Computed values

La2Rh2In in #71 by r²SCAN -> states at the Fermi level 0.69 per eV per atom
V23C6 in Fm-3m by r²SCAN -> bulk modulus 238 GPa
Li2Ba2BiP in #187 by r²SCAN+rVV10 -> energy above hull 38 meV/atom, cohesive energy 3.33 eV/atom, density 5.02 g/cm³, formation energy with spin-orbit coupling -1.028 eV/atom
Y6IrSe3S2 in #12 by r²SCAN -> plasma frequency 2.76 eV, rms Fermi velocity 4.14 ×10⁵ m/s, resistivity times mean free path 28.5 ×10⁻¹⁶ Ω m², lowest plasma frequency 2.15 eV, highest plasma frequency 3.33 eV, resistivity times mean free path along best axis 21.0 ×10⁻¹⁶ Ω m²
Pd5Au2Zn in #139 by r²SCAN -> electrons per atom (filled shells, Pd 4d) 9.4, band centre from the Fermi level (filled shells, Pd 4d) -2.34 eV, electrons per atom (filled shells, Au 5d) 9.7, band centre from the Fermi level (filled shells, Au 5d) -4.23 eV, electrons per atom (filled shells, Zn 3d) 10, band centre from the Fermi level (filled shells, Zn 3d) -7.17 eV
SrCu2F6 in #12 by r²SCAN+U -> largest spin moment within a sphere 0.81 μB
MoIr3 in Pmmn by r²SCAN -> permittivity at 633 nm (ε1) 9.1, permittivity at 633 nm (ε2) 42
GdPdIn2 in Cmcm by r²SCAN -> magnetisation 0.97 T, spin polarisation at Fermi level -31 %
CaAcAl3O7 in #4 by r²SCAN -> distance to the next valence band 0.00 eV
Mg2Pt3O8 in #12 by r²SCAN -> mean Bader charge (Mg) 1.77 e, mean Bader charge (Pt) 1.60 e, mean Bader charge (O) -1.04 e
C2H13NO12Se2U in P-1 by r²SCAN+rVV10 -> nearest neighbours (H–O) 0.97 Å, nearest neighbours (N–H) 1.03 Å, nearest neighbours (H–C) 1.09 Å, nearest neighbours (O–Se) 1.62 Å, nearest neighbours (U–O) 1.77 Å
SrPt2AlSn in #129 by r²SCAN -> interband ε2 (3 eV) 6.8, interband ε2 (5 eV) 6.3